Simulation summary

| crystal | symmetry | case | functional | minimum direct G0W0 band gap with spin-orbit coupling (HSE06 starting point) [eV] | difference between the lowest direct and fundamental band gaps (E_dir − Eg) from G₀W₀ on top of HSE06, including SOC [eV] |
|---|---|---|---|---|---|
| CdInAsS | No. 160 | start: HSE06 | G₀W₀@HSE06 (with r²SCAN's spin-orbit coupling added) | 1.06 | 0.00 |
| wurtzite-derived Zn2SbN3 | Cmc21 | start: HSE06 | G₀W₀@HSE06 (with r²SCAN's spin-orbit coupling added) | 1.84 | 0.00 |
| Ca4Bi2O | I4/mmm | start: HSE06 | G₀W₀@HSE06 (with r²SCAN's spin-orbit coupling added) | 1.78 | 0.26 |